{"compound": "gas-phase dissociative electron attachment e⁻ + AsMe2(NEtMe) → AsMe(NEtMe) + CH3⁻", "method": "CCSD(T)//ωB97X-D3(BJ)", "remark": "not checked against measurements", "reaction threshold energy from thermochemistry at 0 K [eV]": 2.56}
{"compound": "glassy Si4O5N2", "system": "reaction Si-O + HBr → Si-Br + H-O of one molecule with one Si-O bond, at one 1.62 Å bond picked for a low transition state, with the attacked Si bonded to 2 O and 2 N, and the leaving O to 2 Si at an angle of 132° to the bond", "method": "PBE0-D3(BJ) on r2SCAN+rVV10 geometries", "remark": "the same calculation in r2SCAN+rVV10 missed its lab check on reaction energies; a learned potential made the glass; the attacked bond doesn't fully break", "energy of reaction from the separated gas molecule and glass, negative when energetically favored [eV]": 0.07}
{"compound": "Zn in place of one Mo atom 4.6 Å below the Mo/Si-terminated tetragonal MoSi2(110) surface", "method": "RPBE on rescaled rev-vdW-DF2 geometries", "remark": "the same calculation in rev-vdW-DF2 missed its lab check on pure metals", "substitution energy E_sub (Zn on the Mo site, elemental solid reference states) [eV]": 3.67}
{"compound": "non-crystalline In-Ga oxide of metal composition In:Ga = 3:1", "system": "O atom (bonded to 2 In and 1 Ga; 3.13 Å from the defect) at an O vacancy (charge 0; the missing O was bonded to 3 In; nearest metals In at 1.6 Å, In at 2.2 Å, In at 2.6 Å, In at 2.8 Å and Ga at 3.0 Å)", "method": "r²SCAN", "remark": "such values missed their lab check; a learned potential made the glass", "¹⁷O QCC (C_Q) [MHz]": 6.24, "asymmetry parameter of the nuclear quadrupole interaction": 0.14}
{"compound": "Pt", "space_group": "No. 225", "system": "[010]-oriented step edge on the (100) face, unreconstructed, one layer high, from the vicinal (301) surface with terraces 5.9 Å wide, for the Pt atom with 8 neighbours within 3.32 Å", "method": "GGA-PBEsol", "outward relaxation perpendicular to the vicinal surface relative to the bulk-terminated position [Å]": -0.11, "average bond length change relative to bulk [%]": -1.8, "centre of the occupied d band (ε_d − E_F) [eV]": -2.75}
{"compound": "θ-Al2O3", "space_group": "C2/m", "system": "Hf on Al's site next to interstitial H, charge +1, spin 1/2, on the Al site with 6 O at a mean 1.93 Å, about Cs symmetry, nucleus: O with 3 Al at 1.77 to 1.88 Å, 2.88 Å from the atom with the most spin", "method": "PBEsol on HSE06 geometries", "remark": "this charge is never the stable one", "isotropic ¹⁷O HFCC [MHz]": -55.5, "uniaxial hyperfine constant b of the oxygen-17 nucleus (A∥ = a + 2b) [MHz]": -5.87, "nuclear quadrupole coupling constant of ¹⁷O [MHz]": 3.17, "integrated spin magnetization in the atom's Voronoi volume [electrons]": 0.049}
{"compound": "F_O in amorphous Ga-Zn oxide (Ga:Zn = 5:1)", "system": "at an O site originally bonded to Ga at 1.81 Å, Ga at 1.92 Å, Zn at 2.02 Å, Fermi level at the conduction band minimum, against ½F2 and ½O2", "method": "HSE06 (relaxed in HSE06)", "remark": "a learned potential made the glass; not checked against measurements; one site in one model; the ion has left its site, so it's more like an interstitial near a neutral vacancy", "energy of formation for charge state -1 [eV]": 0.40}
{"compound": "reaction CoO(EtCp)* → Co(EtCp)* + O* on Co(0001)", "method": "RPBE//rev-vdW-DF2", "remark": "this method puts whole depositions too far uphill", "reaction energy relative to isolated adsorbed species, without coadsorbate interactions [eV]": 0.04}
{"compound": "α-cristobalite SiO2(101) with 4.9 F per nm², then modified (added HF: 3.7 per nm²)", "system": "recoil ejection of OSiF2(OH) from the surface, kick along the outward normal to the group OSiF2(OH) as a whole, which has 1 O-Si bond to the surface and whose O lies 2.60 Å below the highest atom, 1.63 nm² cell at 0 K", "method": "r2SCAN molecular dynamics", "remark": "not checked against measurements; may be off, as the trajectory didn't conserve energy well; the threshold for a recoil of one of its atoms alone could be quite different", "min. recoil energy required for ejection [eV]": 12.2, "recoil threshold energy normalised by the frozen-atom removal energy": 1.76}
{"compound": "glassy Hf2Si2O5N2", "system": "reaction Si-N + HCl → Si-Cl + H-N of one molecule with one Si-N bond, at one 1.72 Å bond picked as typical, with the attacked Si bonded to 2 O and 2 N, and the leaving N to 3 Si at angles of 109° and 128° to the bond", "method": "r2SCAN+rVV10", "remark": "a learned potential made the glass; other bonds change too", "ZPE(pre-reaction complex) − ZPE(free molecule) − ZPE(empty glass) [eV]": 0.08}
{"compound": "Hf/C co-doped Al0.75Sc0.25N (4.17% Hf on metal sites, 4.17% C on anion sites) constrained to the flat-layered hexagonal geometry", "system": "stress-free, one quasi-random Al34Sc12Hf2C2N46 cell", "method": "r2SCAN+rVV10", "unit-cell volume per cation site [Å^3]": 21.71, "c/a ratio": 1.263}
{"compound": "cluster of 2 tungsten atoms on the bare (001) face of C54 TiSi2", "system": "lowest form found, unreacted with the surface", "method": "r2SCAN+rVV10", "remark": "this method missed its lab check; rests on an intact structure that is metastable against reacting with the surface; the thin slab distorts; the surface is metastable, as it has a lower form", "energy gain per atom on clustering of isolated adatoms (positive if clustering is favorable) [eV]": 0.67, "dissociation energy for loss of one atom as an isolated adatom [eV]": 1.34, "E_f/atom, referenced to the bulk metal [eV]": 2.60, "cohesive energy per atom of the adsorbed cluster, including its bonding to the surface, vs. free atoms (positive = bound) [eV]": 5.75}
{"compound": "am-HfO2 with a surface F concentration of 6.7 at./nm²", "system": "O atom (bonded to O and 2 Hf of the surface) of adsorbed atomic O, coverage 0.84 per nm²", "method": "HSE06 ΔSCF on r2SCAN+rVV10 geometries", "remark": "not checked against measurements; one small patch, and a learned potential made the glass; the surface is metastable, as it has a lower form; a bond of the surface opens; less sure, as electrons probably drifted into a level that the hole pulls down", "ΔE_B(O 1s) relative to O bound to 2 H in H2O(g) [eV]": -2.10}
{"compound": "gaseous Cu(C14H20O2)2 (C14H20O2 has SMILES CC(C)(C)C1=CC=C(C(C)(C)C)C(=O)C1=O)", "system": "from the crystal with space group P21/c, 2 formula units per primitive cell", "method": "r2SCAN on an unrelaxed geometry taken from a crystal", "S = 3/2 state energy relative to S = 1/2 [kJ/mol]": 3.0}
{"compound": "diamond cubic Si", "space_group": "Fd-3m", "system": "Pt on Si's site next to Sn on Si's site, charge +1, spin 1/2, about Cs symmetry, nucleus: Si with 4 Si at 2.35 to 2.36 Å, 3.77 Å from the atom with the most spin", "method": "HSE", "integrated spin magnetization in the atom's Voronoi volume [electrons]": 0.019, "spin-up minus spin-down s occupation in the atom's PAW sphere [electrons]": 0.001, "spin-up minus spin-down p occupation in the atom's PAW sphere [electrons]": 0.008, "integrated d spin density inside the atomic PAW sphere [electrons]": 0.001}
{"compound": "amorphous Ga-Zn oxide (Ga:Zn = 2:1)", "system": "O atom (bonded to 3 Ga; 3.03 Å from the defect) at interstitial H (charge -1; as a hydroxyl; nearest metals Ga at 2.4 Å, Ga at 2.5 Å, Ga at 2.6 Å, Ga at 2.8 Å and Zn at 3.0 Å)", "method": "LAK on r2SCAN geometries", "remark": "such values missed their lab check; a learned potential made the glass; metals trap two of the electrons; includes a lasting rearrangement of the glass", "¹⁷O QCC (C_Q) [MHz]": 5.52}
{"compound": "amorphous InGaZnO4 (cooled at 3 K/ps)", "system": "Zn atom (bonded to 4 O at 1.89 to 2.01 Å), defect-free, quenched sample 6", "method": "LAK on r2SCAN geometries", "remark": "such values missed their lab check; a learned potential made the glass; the sign means little, as η is near 1", "C_Q(⁶⁷Zn) [MHz]": 17.3}
{"compound": "N vacancy near the interface of SiO2 on Si3N4 (model 2)", "system": "6.3 Å into the amorphous Si3N4 from interface 2, at a site bonded to 3 Si", "method": "HSE", "remark": "one site in one model; a metastable level; this method missed its lab check", "thermodynamic charge-state transition energy (+2/0) measured from the valence band top of amorphous Si3N4 [eV]": 1.32}
{"compound": "clean InN(0001)-(2×2) with In adatoms", "system": "reaction N2H4(g) → NH2* + NH2* (dissociative adsorption; NH2 goes to the In rest atom and NH2 to the In adatom) at an adatom and the nearest rest atom (bare In and bare In), 1.30 nm² cell", "method": "rev-vdW-DF2//r2SCAN+rVV10", "remark": "not checked against measurements; its electronic state is in doubt", "adsorption energy before reaction, E(adsorbed) − E(separated) [eV]": -1.92, "reaction energy ΔE, separated reactants → product [eV]": -3.30}
{"compound": "amorphous SiBCN containing 8 atomic percent hydrogen (modeled as Si28B24N54C8H10)", "system": "reaction B-C + HBr → B-Br + H-C of one molecule with one B-C bond, at one 1.72 Å bond picked for a low transition state, with the attacked B bonded to 1 N and 2 C, and the leaving C to 4 B at angles of 87°, 109° and 119° to the bond", "method": "rev-vdW-DF2 on r2SCAN+rVV10 geometries", "remark": "the same calculation in r2SCAN+rVV10 missed its lab check on reaction energies; the glass is a bond-switching model; this glass's gap and easiest reactions may be those of defects; the molecule splits at another bond first", "energy of reaction from the separated gas molecule and glass, negative when energetically favored [eV]": -0.70}
{"compound": "GaN(10-10) with all outermost Ga and N atoms singly capped by F and H respectively", "system": "etch step *GaF + HF(g) → *GaF-F + H (on 1 N) (HF splitting its H-F bond), 0.99 nm² cell", "method": "r2SCAN+rVV10", "remark": "the saddle covers only a later part of the step; charges from the smooth valence density", "Σq_Bader (gas-derived atoms, TS) [e]": -0.10}
{"compound": "vacant Si site near the interface between a SiO2 overlayer and Si0.75Ge0.25(110) constrained to the in-plane lattice of Si", "system": "6.5 Å into the Si0.75Ge0.25 from interface 2, at a site bonded to 2 Ge + 2 Si, Fermi level at the VBM of Si0.75Ge0.25, against Si", "method": "r²SCAN", "remark": "one site in one model; not checked against measurements", "formation energy for a defect charge of +2 [eV]": 4.03, "formation energy for a defect charge of +1 [eV]": 3.56, "formation energy for a defect charge of 0 [eV]": 3.22, "formation energy for a defect charge of -1 [eV]": 3.57}
{"compound": "ZnO", "system": "substitutional Li impurity at the Zn site next to a substitutional In impurity at the Zn site, in its lowest form at each charge", "method": "r²SCAN", "remark": "not checked against measurements", "lowest principal value of the force dipole tensor at defect charge q = 0 (positive when it dilates the crystal) [eV]": 1.7, "middle principal value of the elastic dipole tensor P_ij at q = 0 (positive = expands the crystal) [eV]": 3.8, "largest principal value of the elastic dipole tensor in charge state 0 (positive for lattice expansion) [eV]": 4.1}
{"compound": "hexagonal La2O3", "space_group": "P-3m1", "system": "Ni on La's site, charge -2, spin 1/2, about C1 symmetry, nucleus: Ni with 3 O at 1.94 to 2.10 Å and 2 La at 3.00 to 3.02 Å, part of the defect and with the most spin", "method": "DD-PBE0 on HSE06 geometries", "remark": "not checked against measurements", "⁶¹Ni quadrupole coupling constant [MHz]": 48.9}
{"compound": "amorphous mixed oxide of indium, gallium and zinc in the atomic proportions 3:2:1", "system": "O atom (of a hydroxyl; neighbours Ga at 2.02 Å (which has 5 O), In at 2.17 Å (6 O), In at 2.21 Å (6 O); H at 0.994 Å; 0.99 Å from the defect) at interstitial H (charge +1; as a hydroxyl; nearest metals Ga at 2.4 Å, Ga at 2.6 Å, Ga at 2.6 Å, In at 2.6 Å and In at 2.9 Å)", "method": "LAK ΔSCF on r2SCAN geometries", "remark": "a learned potential made the glass; without the cell's charged background, about 0.2 eV higher per unit of positive charge", "E_B(O 1s) − ⟨E_B(O 1s, defect-free film)⟩ [eV]": 1.99}
{"compound": "a shorted capacitor of tetragonal (P4mm) PbTiO3 (001) on SrO-ended SrRuO3(001) and under Pd(001)", "system": "17 cation planes thick, ending in TiO2, cubic perovskite SrRuO3 and fcc Pd strained to fit the film, abrupt single-domain model, polarized away from the top interface, at the interface that the polarization points toward", "method": "r2SCAN+rVV10", "remark": "not checked against measurements", "distance between the film's outermost cation plane and the first electrode plane [Å]": 1.94, "first-layer buckling of the electrode [Å]": 0.27, "total Bader charge in the interface-side half of the electrode slab [e/nm²]": -0.24, "Bader atomic charge averaged over the film's outermost O atoms [e]": -1.29, "height of the film's outermost O atom relative to its last cation plane [Å]": -0.19}
{"compound": "non-crystalline Ga-Zn oxide of metal composition Ga:Zn = 1:5", "system": "Zn atom (bonded to 4 O at 1.96 to 2.02 Å), defect-free, quenched sample 6", "method": "r2SCAN with semicore states", "remark": "such values missed their lab check; a learned potential made the glass", "C_Q(⁶⁷Zn) [MHz]": -13.6}
{"compound": "CH3CH2I* → C2H5* + I* on Cp-precovered Ru(0001) (1.9 Cp/nm²)", "system": "1.59 nm² cell", "method": "RPBE//rev-vdW-DF2", "remark": "further bonds break past the saddle", "forward activation barrier from the adsorbed reactant [eV]": 0.15, "reverse barrier referenced to the products adsorbed separately [eV]": 1.28}
{"compound": "4H-SiC", "system": "substitutional Cl impurity at the C site next to a substitutional B impurity at the Si site, 4H polytype, charge +1, spin 1/2, on the hexagonal site of C and the quasi-cubic site of Si, about C1 symmetry, nucleus: Cl with 3 Si at 2.20 to 2.48 Å and 1 B at 2.36 Å, part of the defect, 2.48 Å from the atom with the most spin", "method": "PBEsol on HSE06 geometries", "remark": "the isotropic part lacks core polarization; in a test radical the isotropic part was over 25% off the all-electron value", "³⁵Cl isotropic HFCC [MHz]": 69.8, "b(³⁵Cl) (with A∥ = a + 2b) [MHz]": 1.61}
{"compound": "bare Cu2O(111) surface", "system": "Si atom (in SiH3; bonded to 3 H, and to O and 2 Cu of the surface) of reacted Si2H6 (split into SiH3 (on Cu and O) and SiH3 (on Cu)), coverage 0.81 per nm²", "method": "r2SCAN ΔSCF on r2SCAN+rVV10 geometries", "remark": "not checked against measurements; another termination may be more stable; the surface is metastable, as it has a lower form; includes a rearrangement of the slab; other products may be lower", "Si 2p3/2 binding energy shift relative to Si bonded to 3 H and Si in gas-phase Si2H6 [eV]": 0.08, "initial-state contribution to the Si 2p3/2 core-level shift relative to Si bonded to 3 H and Si in gas-phase Si2H6 [eV]": 2.13, "core-hole screening contribution to the Si 2p3/2 binding energy shift with respect to Si bound to 3 H and another Si in gaseous Si2H6 [eV]": -2.05}
{"compound": "glassy SnO2", "system": "reaction Sn-O + NH3 → Sn-NH2 + H-O of one molecule with one Sn-O bond, mean over 3 typical bonds", "method": "PBE0-D3(BJ) on r2SCAN+rVV10 geometries", "remark": "barely checked against measurements; a learned potential made the glass; probably about 0.2 eV too low, to judge by coupled cluster on molecules; the search is unsure in glasses with a metal; at some sites the attacked bond doesn't fully break; at some sites it includes a lasting rearrangement of the glass", "transition-state energy relative to the gas-phase molecule and pristine glass [eV]": 2.49}
{"compound": "an O vacancy with added N near the interface of HfO2/SiO2 on Si0.75Ge0.25(001) strained to Si", "system": "0.1 Å into the amorphous SiO2 from interface 1, the upper (001) face of Si0.75Ge0.25 against SiO2", "method": "TASK", "remark": "one site in one model; the same calculation in HSE06 missed its lab check", "(0/-1) charge transition level above the VBM of Si0.75Ge0.25 [eV]": 0.08}